formula, symmetry, system, functional, remark, result
Ba2SrO3, Fddd, "oxygen-site nitrogen (site 1 of 2), 1 in 12", GGA-PBEsol, -, calculated gap between filled and empty levels 0.349 eV
WMoSe2Te2, P-3m1, "Sb substituting for W, 1 in 6", rVV10, -, calculated gap between filled and empty levels 0.000 eV
Cu2TlAlSe4, I-42m, "copper-site nickel, 1 in 8", B3LYP, "doubtful: the moment doesn't fit the electron count, so bands are partly filled on this k-mesh", calculated gap between filled and empty levels 0.000 eV; net spin moment of the cell 1.25 μB; largest spin moment on one atom 1.224 μB
zirconium monotelluride (ZrTe), -, "neutral zirconium on the tellurium site in a sheet, 36-atom cell", GGA-PBEsol, -, calculated gap between filled and empty levels 0.000 eV
Ag5Hg4P8Cl5, C2/m, "neutral missing phosphorus atom (next to 1 Ag, 2 Hg and 1 P), 44-atom cell", GGA-PBEsol, -, calculated gap between filled and empty levels 0.000 eV
TaNbAsP, Cc, "neutral missing tantalum atom (site 2 of 2), 32-atom cell", r2SCAN+rVV10, -, calculated gap between filled and empty levels 0.000 eV
SrAlVO5, C2/c, "neutral missing oxygen atom (4-fold site), 32-atom cell", HSE, -, calculated gap between filled and empty levels 2.211 eV; net spin moment of the cell 2 μB; largest spin moment on one atom 1.258 μB
InAlSe3, -, "selenium-site arsenic (next to 3 Al) in a sheet, 8.33% As", HSEsol, -, calculated gap between filled and empty levels 0.000 eV
In5Ga2AsSb6, Cm, "neutral missing gallium atom (next to 1 As and 3 Sb), 42-atom cell", GGA-PBEsol, "doubtful: the moment doesn't fit the electron count, so bands are partly filled on this k-mesh", calculated gap between filled and empty levels 0.000 eV
SbTe, P-3m1, "antimony-site gallium (site 2 of 3), 16.7% Ga", HSE06+D3(BJ), -, calculated gap between filled and empty levels 0.000 eV
LiCuIn2Se4, I-42m, "indium-site germanium, 1 in 8", rev-vdW-DF2, -, calculated gap between filled and empty levels 0.000 eV
Ba6Ni5O15, R32, "Co substituting for Ni (site 2 of 3), 1 in 5", HSE, -, calculated gap between filled and empty levels 1.726 eV; net spin moment of the cell 3 μB; largest spin moment on one atom 1.884 μB
InGa2PSb2, P3m1, "gallium-site zinc (site 1 of 4), 1 in 12", LDA, -, calculated gap between filled and empty levels 0.000 eV
barium indate (Ba2In2O5), P4/mmm, "indium-site mercury, 1 in 8", HSE, -, calculated gap between filled and empty levels 0.709 eV; net spin moment of the cell 1 μB; largest spin moment on one atom 0.228 μB
AgCrTiS4, I212121, "neutral silver on the chromium site, 28-atom cell", GGA-PBEsol, "doubtful: the moment doesn't fit the electron count, so bands are partly filled on this k-mesh", calculated gap between filled and empty levels 0.000 eV
CsCrI3, Pbcn, "Se substituting for I (site 1 of 2), 1 in 24", HSE, -, calculated gap between filled and empty levels 0.529 eV; net spin moment of the cell 31 μB; largest spin moment on one atom 3.797 μB